First-principles data

r2SCAN+U gives NaCoTaO₄ (Pc) a formation energy of -2.4 eV/atom.
r2SCAN meta-GGA predicts that Cu₅InO₄ (C2/c) has a volume of 12 Å³/atom.
r2SCAN meta-GGA predicts that ThMn₂GaSi (I4mm) has a net magnetic moment of 0.0 μB/atom.
HSE06 hybrid DFT predicts that Pb₂CuSi₂O₇Cl (P4bm) has a formation energy of -1.8 eV/atom.
r2SCAN+U gives BaCuFeF₆ (Pnma) a volume of 14 Å³/atom.
r2SCAN meta-GGA predicts that Ba2PtSiO6 (P-3m1) has a net magnetic moment of 0.0 μB/atom.
r2SCAN+U predicts that MgNiO2 (Fd-3m) has a largest atomic moment of 1.70 μB, a magnetisation of 0.63 T and a lead of parallel spins over the best other order of 1 meV per magnetic atom.
r2SCAN meta-GGA gives Rb₂K₄CdP₂Te (R-3m) a density of 2.56 g/cm³, an energy above competing phases of 12 meV/atom and a cohesive energy of 2.19 eV/atom.
r2SCAN meta-GGA predicts that ZnAl₂GeN₄ (Pmn2₁) has a net magnetic moment of 0.0 μB/atom.
r2SCAN+rVV10 predicts that La₂Yb₂Te₅ (Pmc2₁) has a density of 7.14 g/cm³, an energy above competing phases of 14 meV/atom, a cohesive energy of 4.68 eV/atom and a states at Fermi level of 0.36 per eV per atom.
r2SCAN+rVV10 predicts that Mn₂InTiTe₅ (P2₁/m) (remark: the magnetic order is undecided) has a net magnetic moment of 1.0 μB/atom.
r2SCAN+rVV10 gives Ba₂SmMgN₃ (P2₁/m) (remark: 4f moments left out) a net magnetic moment of 0.0 μB/atom.